Simulation summary

Formula, Method, Remark, Result
homogeneous gas reaction in which Ta(CH3)2Br3 and Al(CH3)3 swap ligands to yield Ta(CH3)3Br2 and Al(CH3)2Br, ωB97M-V on a saddle from the learned potential OrbMol-v2, not checked against measurements; DFT didn't confirm this saddle, "zero-point-exclusive TS energy relative to the reactants at infinite separation (S = 0 path, elementary step 2 of 2) -53.9 kJ mol⁻¹"
homogeneous gas reaction in which Mo(CH2CHCH2)4 and Zn(C2H5)2 swap ligands to yield Mo(CH2CHCH2)3(C2H5) and Zn(CH2CHCH2)(C2H5), PW6B95-D3(BJ) on a saddle from the learned potential OrbMol-v2, not checked against measurements; DFT didn't confirm this saddle, saddle-point electronic energy on the singlet PES relative to the reactant asymptote 98.4 kJ mol⁻¹
gas-phase ligand exchange Ni(CH2CHCH2)Cp + Ga(CH3)3 → Ni(CH3)Cp + Ga(CH2CHCH2)(CH3)2, r2SCAN-D4 on a saddle from the learned potential OrbMol-v2, not checked against measurements; DFT didn't confirm this saddle, "zero-point-exclusive TS energy relative to the reactants at infinite separation (S = 0 path, elementary step 1 of 2) 40.7 kJ mol⁻¹"
the gas-phase addition CrO2Cl2 + N2H4 → CrO(NH2NH)(OH)Cl2, r2SCAN-D4 on a saddle from the learned potential OrbMol-v2, not checked against measurements; DFT didn't confirm this saddle, saddle-point electronic energy on the singlet PES relative to the reactant asymptote 50.3 kJ mol⁻¹